First-principles data

With r2SCAN, we obtain for Rh4Sc3Y (R-3m) an average volume per atom of 17.4 A^3/atom. Calculations on CuMo3O10·H2O (Pnma) with r2SCAN+U yield a net magnetic moment μ of 0.00 Bohr magnetons per atom. Calculations on Ga9Pd2Ca3 (Immm) with r2SCAN yield an incompressibility of 77 GPa. Calculations on UP2O6F2 (P-3m1) with HSE06 yield a theoretical Eg (direct) of 3.53 eV. With r2SCAN, we obtain for GaGd3O (Pm-3m) an average net Bader charge per Gd atom of 1.15 e, an average net Bader charge per Ga atom of -1.94 e and an average net Bader charge per O atom of -1.51 e. With r2SCAN, we obtain for Al2IrMgBa (P4/mmm) a volume magnetization μ0M of 0.061 T and an electron spin polarisation at εF of -16 %. With r2SCAN+rVV10, we obtain for K3TeS2 (P-62m) a conduction-band effective mass of 0.18 m₀. Calculations on AgCu3Zr8 (P4/mmm) with r2SCAN yield a minimum zirconium–copper bond distance d_min of 2.85 Å and a minimum zirconium–silver bond distance d_min of 3.02 Å.